compound; symmetry; case; method; result
orthorhombic Sm₁₁Mg₉Ni₄; No. 65; -; r2SCAN meta-GGA; "shear modulus μ 23 GPa; E 59 GPa"
AgCuMgSnTe4; I-4; -; the study of doping limits (r²SCAN+rVV10, against HSE06's band edges); "n-type doping limit below the conduction band minimum 0.38 eV; E_F − E_V at the p-type doping limit 0.05 eV"
orthorhombic Sr₈Y₃Cu₈GaNb₄O₃₂; No. 44; -; r2SCAN meta-GGA; B_0 139 GPa
Cd2SnGeP4; I-4; (211) surface; r²SCAN+rVV10; E_surf 0.9 J/m^2